Simulation summary

Compound & Case & Method & Remark & Result \\
\hline
bilayer of boron phosphide on WSSe (S-W-Se from the bottom) sliding from AbA Ba to AbA Cb stacking & bottom-up stacking notation, uppercase anions, strained into a commensurate 1×1 cell & r²SCAN+rVV10 & not checked against measurements & interlayer binding energy (in AbA Cb stacking) 19.60 meV/Å²; sliding barrier (out of AbA Cb stacking) 21.34 meV per unit cell; sliding barrier per area (out of AbA Cb stacking) 2.382 meV/Å²; sliding barrier (out of AbA Ba stacking) 0.52 meV per unit cell; peak interlayer shear stress (out of AbA Cb stacking) 446 MPa \\
5-layer stack of BN in Ab Ca Bc Ab Ba stacking & stacking notation starts at the bottom, capitals mark anions & optB86b-vdW & not checked against measurements; this method probably binds layers somewhat too strongly & interlayer binding energy E$_{b}$ per interface 25.49 meV Å⁻² \\
5-layer WS$_{2}$ multilayer stacked AbA BcB CaC AcA BaB from the bottom up & stacking notation starts at the bottom, capitals mark anions & optB86b-vdW & not checked against measurements; this method probably binds layers somewhat too strongly & interlayer binding energy E$_{b}$ per interface 25.18 meV Å⁻² \\
AlTe monolayer of the GaSe structure type on a polar single-layer α-In$_{2}$Se$_{3}$ substrate & 1×1 AlTe cells on 1×1 polar-layer cells, polar layer strained, dipole toward the GaSe-type overlayer on its fourfold side & rev-vdW-DF2 & not checked against measurements; sensitive to the choice of valence shells & E$_{b}$ 16.49 meV Å⁻²; vdW gap d$_{vdW}$ (atomic plane to atomic plane) 3.160 Å \\
stack of α-In2Se3 (fourfold side down), α-In2Se3 (fourfold side up) and α-In2Se3 (fourfold side down) (bottom to top) in AbBcA BcAaB AbBcA stacking & stacking notation starts at the bottom, capitals mark anions & rev-vdW-DF2 & not checked against measurements; sensitive to the choice of valence shells & interlayer binding energy E$_{b}$ per interface 16.66 meV Å⁻² \\
5-layer WSe$_{2}$ with AbA BaB AcA CbC BcB stacking & stacking notation starts at the bottom, capitals mark anions & optB86b-vdW & not checked against measurements; sensitive to the choice of valence shells & interlayer binding energy E$_{b}$ per interface 25.13 meV Å⁻² \\
AbbA–BccB–CbbC–BccB-stacked 4L GaS & stacking notation starts at the bottom, capitals mark anions & r²SCAN+rVV10 & not checked against measurements & interlayer binding energy E$_{b}$ per interface 15.60 meV Å⁻²; electrostatic potential difference (vacuum above minus vacuum below) -10.7 mV; OOP 2D polarization (positive when pointing up) -0.095 pC/m \\
SnSSe over ZrSe$_{2}$ (S, Sn and Se planes from the bottom up) under AbC AbC-to-AbC BcA sliding & bottom-up stacking notation, uppercase anions, strained into a commensurate 1×1 cell & rev-vdW-DF2 & not checked against measurements; rough, as the gap is nearly or fully closed; sensitive to the choice of valence shells & E$_{b}$ in AbC AbC stacking 19.47 meV Å⁻²; sliding activation energy out of AbC AbC stacking 34.73 meV per unit cell; area-normalised sliding barrier from the AbC AbC stacking 2.832 meV Å⁻²; interlayer sliding barrier out of the AbC BcA stacking 6.28 meV per unit cell; maximum restoring shear stress for interlayer sliding away from AbC AbC stacking 536 MPa \\
a stack of MoSe2, WSe2 and WSe2 (bottom to top) in AbA BaB AcA stacking & sites lettered from the bottom, anions in capitals, strained to a common lattice & optB86b-vdW & not checked against measurements; sensitive to the choice of valence shells & interlayer binding energy E$_{b}$ per interface 25.01 meV Å⁻² \\
a bilayer of H-MoSTe (S-Mo-Te from the bottom) sliding from AbA BaB to AbA CbC stacking & sites lettered from the bottom, anions in capitals & optB86b-vdW & not checked against measurements; rough, as the gap is nearly or fully closed; sensitive to the choice of valence shells & E$_{b}$ per unit area between layers stacked AbA BaB 26.74 meV Å⁻²; activation energy for sliding away from AbA BaB stacking 29.42 meV per unit cell; areal energy barrier for lateral sliding out of the AbA BaB stacking order 3.048 meV Å⁻²; barrier to interlayer slip out of AbA CbC stacking 5.00 meV per unit cell; max. interlayer shear stress (initial stacking AbA BaB) 633 MPa \\
single-layer MoSe$_{2}$ stacked on polar single-layer Ga$_{2}$Se$_{3}$ with the α-In$_{2}$Se$_{3}$ structure & 2×2/√3×√3 stacking, 30° rotation, mismatch taken up by the polar layer, its dipole and fourfold-coordinated side facing MoSe$_{2}$ & rev-vdW-DF2 & not checked against measurements; sensitive to the choice of valence shells & E$_{b}$ 15.49 meV Å⁻²; vdW gap d$_{vdW}$ (atomic plane to atomic plane) 3.470 Å \\
stack of α-In2Se3-type Ga2Se3 (fourfold side down), α-In2Se3-type Ga2Se3 (fourfold side up) and α-In2Se3-type Ga2Se3 (fourfold side down) (bottom to top) in AbBcA BcAaB AbBcA stacking & stacking notation starts at the bottom, capitals mark anions & rev-vdW-DF2 & not checked against measurements; sensitive to the choice of valence shells & interlayer binding energy E$_{b}$ per interface 16.88 meV Å⁻² \\
bilayer of GaSe-type GaInSe2 (Se-In-Ga-Se from the bottom) on GaSe-type GaInSe2 (Se-Ga-In-Se from the bottom) sliding from AbbA BccB to AbbA CaaC stacking & stacking notation starts at the bottom, capitals mark anions & optB86b-vdW & not checked against measurements; sensitive to the choice of valence shells & E$_{b}$ 18.97 meV Å⁻²; interlayer sliding barrier 16.01 meV per unit cell; activation energy per unit area for layer sliding 1.220 meV Å⁻²; theoretical shear strength for interlayer slip 273 MPa \\
a bilayer of SnSSe (Se-Sn-S from the bottom) on SnSe2 sliding from AbC AbC to AbC BcA stacking & sites lettered from the bottom, anions in capitals, strained to a common lattice & r²SCAN+rVV10 & not checked against measurements & E$_{b}$ in AbC AbC stacking 16.16 meV Å⁻²; sliding activation energy out of AbC AbC stacking 23.41 meV per unit cell; area-normalised sliding barrier from the AbC AbC stacking 1.898 meV Å⁻²; interlayer sliding barrier out of the AbC BcA stacking 8.82 meV per unit cell; maximum restoring shear stress for interlayer sliding away from AbC AbC stacking 377 MPa \\
bilayer of GaSe-type GaInTe2 (Te-Ga-In-Te from the bottom) on GaSe-type GaInTe2 (Te-In-Ga-Te from the bottom) sliding from AbbA BaaB to AbbA CbbC stacking & stacking notation starts at the bottom, capitals mark anions & DFT (LDA) & not checked against measurements; the LDA lacks long-range dispersion & interlayer binding energy (in AbbA CbbC stacking) 11.19 meV/Å² \\
bilayer of GaSe-type Ga2SSe (S-Ga-Ga-Se from the bottom) on PtSe2 sliding from AbC AccA to AbC BaaB stacking & bottom-up stacking notation, uppercase anions, strained into a commensurate 1×1 cell & DFT (LDA) & not checked against measurements; the LDA lacks long-range dispersion & interlayer binding energy (in AbC BaaB stacking) 10.68 meV/Å² \\
WSSe (Se-W-S upward) sliding atop WSSe (S-W-Se upward) from AbA BcB to AbA CaC stacking & under -4% biaxial strain, stacking listed bottom to top, anions in uppercase & rev-vdW-DF2 & not checked against measurements; sensitive to the choice of valence shells & E$_{b}$ 23.21 meV Å⁻²; interlayer sliding barrier 11.96 meV per unit cell; activation energy per unit area for layer sliding 1.433 meV Å⁻²; theoretical shear strength for interlayer slip 403 MPa \\
AbA–BcB–AbA–CaC–BcB–CaC-stacked 6-layer MoS$_{2}$ slab & stacking notation starts at the bottom, capitals mark anions & DFT (LDA) & not checked against measurements; the LDA lacks long-range dispersion & interlayer binding energy E$_{b}$ per interface 12.56 meV Å⁻² \\
a bilayer of PtSSe (S-Pt-Se from the bottom) on HfS2 sliding from AbC AbC to AbC BcA stacking & sites lettered from the bottom, anions in capitals, strained to a common lattice & r²SCAN+rVV10 & not checked against measurements & E$_{b}$ in AbC AbC stacking 18.65 meV Å⁻²; sliding activation energy out of AbC AbC stacking 27.85 meV per unit cell; area-normalised sliding barrier from the AbC AbC stacking 2.459 meV Å⁻²; interlayer sliding barrier out of the AbC BcA stacking 8.77 meV per unit cell; maximum restoring shear stress for interlayer sliding away from AbC AbC stacking 540 MPa \\
monolayer MoS2 on a polar monolayer of α-In2Se3 & √7×√7 on 2×2 cells, rotated by 19°, the polar layer strained to fit, the polar layer's dipole towards MoS2, which lies on its fourfold side & optB86b-vdW & not checked against measurements; sensitive to the choice of valence shells & E$_{b}$ 17.58 meV Å⁻²; vdW gap d$_{vdW}$ (atomic plane to atomic plane) 3.300 Å \\
5-layer MoSe$_{2}$ in the AbA CaC AbA BcB CaC stacking sequence & stacking notation starts at the bottom, capitals mark anions & DFT (LDA) & not checked against measurements; the LDA lacks long-range dispersion & interlayer binding energy E$_{b}$ per interface 12.86 meV Å⁻² \\
antiparallel bilayer of CdI2-type ZnCl2 on HfS2 sliding from AbC AcB to AbC BaC stacking & bottom-up stacking notation, uppercase anions, strained into a commensurate 1×1 cell & rev-vdW-DF2 & not checked against measurements; this method probably binds layers somewhat too strongly & work of separation of the AbC AcB stacked bilayer 15.35 meV Å⁻²; interlayer sliding energy barrier E$_{b}$ from AbC AcB stacking order 15.06 meV per unit cell; sliding barrier per unit area out of AbC AcB stacking 1.349 meV Å⁻²; interlayer sliding energy barrier E$_{b}$ from AbC BaC stacking order 7.16 meV per unit cell \\
antiparallel bilayer of GaSe-type GaTe sliding from AbbA BaaB to AbbA CbbC stacking & stacking notation starts at the bottom, capitals mark anions & rev-vdW-DF2 & not checked against measurements; sensitive to the choice of valence shells & interlayer binding energy (in AbbA CbbC stacking) 15.80 meV/Å²; energy barrier for interlayer sliding away from AbbA CbbC stacking 23.07 meV per unit cell; sliding barrier per area (out of AbbA CbbC stacking) 1.589 meV/Å²; energy barrier to sliding out of AbbA BaaB stacking 17.25 meV per unit cell; peak interlayer shear stress (out of AbbA CbbC stacking) 340 MPa \\
bilayer of GaSe-type GaInS2 (S-In-Ga-S from the bottom) on ZrS2 sliding from AbC AbbA to AbC BccB stacking & bottom-up stacking notation, uppercase anions, strained into a commensurate 1×1 cell & r²SCAN+rVV10 & not checked against measurements & interlayer binding energy (in AbC AbbA stacking) 16.07 meV/Å²; activation energy for interlayer sliding from AbC AbbA stacking 17.92 meV per unit cell; sliding barrier per area out of AbC AbbA stacking 1.517 meV Å⁻²; sliding barrier out of AbC BccB stacking 8.86 meV per unit cell \\